DFT results

When Zr(CH3)Br3 on Al-terminated D0₂₃-ZrAl3(110) is calculated with rev-vdW-DF2, the smallest bond length between Zr of the adsorbate and Al of the surface is 2.93 Å, the shortest bond from adsorbate Zr to surface Zr is 3.00 Å, the smallest bond length between Br of the adsorbate and Al of the surface is 2.55 Å, the smallest bond length between C of the adsorbate and Al of the surface is 2.18 Å, the longest zirconium-bromine bond length in the adsorbate is 2.73 Å and the Zr–C bond length in the adsorbate is 2.44 Å.